Calculated properties

With r²SCAN-D4//ωB97X-D3(BJ), we obtain for the gas-phase dissociative ionization e⁻ + AlFBr → AlBr⁺ + F + 2 e⁻ (remark: not checked against measurements) a thermochemical threshold energy at 0 K of 13.72 eV.
Calculations on the gas-phase dissociative ionization e⁻ + CuMe → Cu⁺ + CH3 + 2 e⁻ with PBE0-D3(BJ)//ωB97X-D3(BJ) (remark: not checked against measurements) yield a thermochemical threshold energy at 0 K of 10.29 eV.
With B2GP-PLYP-D3(BJ)//ωB97X-D3(BJ), we obtain for the gas-phase dissociative electron attachment e⁻ + RuH2F → RuHF + H⁻ (remark: not checked against measurements; a species has a lower, rearranged form; a ground state's spin is unsure) a thermochemical threshold energy at 0 K of 1.75 eV.
Calculations on the gas-phase dissociative electron attachment e⁻ + TeMe(CF3) → Te(CF3)⁻ + CH3 with CCSD(T)//ωB97X-D3(BJ) (remark: not checked against measurements) yield a thermochemical threshold energy at 0 K of -0.32 eV.
Calculations on the gas-phase dissociative ionization e⁻ + MoCl3Br → MoCl2Br + Cl⁺ + 2 e⁻ with r²SCAN-D4//ωB97X-D3(BJ) (remark: not checked against measurements) yield a thermochemical threshold energy at 0 K of 16.70 eV.
Calculations on the electron-induced dipolar dissociation of gaseous GeH(OH) into GeH⁺ and OH⁻ with CCSD(T)//ωB97X-D3(BJ) (remark: not checked against measurements) yield a thermochemical threshold energy at 0 K of 10.29 eV.
Calculations on SnCl⁻ formation by electron attachment to gas-phase SnOCl with loss of a neutral oxygen atom with ωB97M-V//ωB97X-D3(BJ) (remark: not checked against measurements) yield a thermochemical threshold energy at 0 K of 2.07 eV.
Calculations on the gas-phase dissociative ionization e⁻ + CuMe2 → CuMe + CH3⁺ + 2 e⁻ with ωB97M-V//ωB97X-D3(BJ) (remark: not checked against measurements; the double hybrid and the other functionals disagree) yield a thermochemical threshold energy at 0 K of 10.94 eV.
Calculations on the gas-phase dissociative ionization e⁻ + Ru(NMe2) → Ru⁺ + NMe2 + 2 e⁻ with r²SCAN-D4//ωB97X-D3(BJ) (remark: not checked against measurements; an atom's spin-orbit lowering may be too small) yield a thermochemical threshold energy at 0 K of 9.81 eV.
Calculations on the reaction AgCl(NH$_{3}$)(g) + e⁻ → Ag(NH$_{3}$)⁺(g) + Cl(g) + 2e⁻ with B2GP-PLYP-D3(BJ)//ωB97X-D3(BJ) (remark: not checked against measurements) yield a thermochemical threshold energy at 0 K of 10.01 eV.
Calculations on the gas-phase dissociative electron attachment e⁻ + SbHCl → SbCl⁻ + H with ωB97M-V//ωB97X-D3(BJ) (remark: not checked against measurements) yield a thermochemical threshold energy at 0 K of 0.97 eV.
Calculations on the AsI + O⁺ + 2e⁻ channel in the electron ionization of gas-phase AsOI with B2GP-PLYP-D3(BJ)//ωB97X-D3(BJ) (remark: not checked against measurements) yield a thermochemical threshold energy at 0 K of 18.66 eV.